Calculated properties

Q: What does MACE-MPA-0 (machine-learned potential) give for LuYO3 [P3m1]?
A: The compression modulus is 155 GPa.

Task: estimate the r2SCAN+D3(BJ) result for ordered AlP0.5As0.5 [P3m1] (+3% uniaxial strain along [0001]).
Answer: effective mass of electrons 0.32 mₑ

Task: estimate the GGA-PBE result for ordered Ga0.8Al0.2As [Cm].
Answer: mean atomic volume 23.9 Å^3/atom

Task: estimate the PBE+D3(BJ) result for Sn2Mo2S7Se [P3m1].
Answer: mean atomic volume 19.8 Å^3/atom

Q: What does GGA-PBEsol give for Pb2HfZrO6 [R3m]?
A: The mean atomic volume is 14.3 Å^3/atom.

Task: estimate the GGA-PBE result for Ta3Nb4WC4 [P3m1].
Answer: mean density of states in a window of roughly ±0.4 eV centred on EF 0.392 states/eV per atom

Task: estimate the PBE+D3(BJ) result for 2H-TaS2.
Answer: unit-cell parameter a 3.300 Å, length of lattice vector c 11.73 Å, volumetric mass density 7.355 g/cc and avg. NN distance rNN 2.467 Å
When it is measured, a = 3.315, c = 12.1 Å (2H(a)) and the density is 6.86 g/cm³ (hexagonal).

Task: estimate the HSE03 result for a nanosheet of HfSeTe.
Answer: ionization potential (IP) 4.71 eV

Task: estimate the GFN1-xTB (tight binding) result for ordered Sn0.125Si0.875C [R3m] (+2.25% shear strain between [11-20] and [1-100]).
Answer: calculated E_gap 1.63 eV

Task: estimate the LDA result for a sheet of HfS2 (remark: without LO-TO splitting).
Answer: ω_max(Γ) 329 cm⁻¹

Q: What does HSEsol give for Ni2ZnO4 [I41/a] (on the lattice of Cu2ZnO4)?
A: The net spin moment is 0.29 μB per atom.

Task: estimate the GGA-PBE result for MgO [R-3m] (+1.5% biaxial strain in the (0001) plane, other dimensions held).
Answer: effective mass of electrons 0.38 mₑ

Q: What does r²SCAN give for a nanosheet of W3S4Se2 (-1.2% biaxial strain in its plane) (remark: doubtful)?
A: The E_vac − E_CBM is 3.39 eV.

Task: estimate the GGA-PBE result for Mn6IrPd [P-6m2] (-0.8% uniaxial strain along [0001]).
Answer: mean density of states in a window of roughly ±0.2 eV centred on EF 0.757 states/eV per atom, strain-induced change in total energy 1.035 meV per atom and σ (uniaxial, tension positive) -3.679 GPa

Task: estimate the GGA-PBEsol result for TaSiCSn [P3m1].
Answer: calculated E_gap 0.00 eV

Task: estimate the LDA result for GaB2Al3P6 [P31m].
Answer: directionally averaged hole effective mass (harmonic mean) 0.398 mₑ